First-principles data

We ran DFT-r2SCAN on the samarium ruthenium germanide SmRuGe in Pnma and found that its L* is 73, its a* value is 4, its CIE b* is -3 and its CIE 1976 a,b chroma is 5. We ran r2SCAN+U on La4MgMo2O12 in P-1 and found that its volume is 13.6 A^3/atom.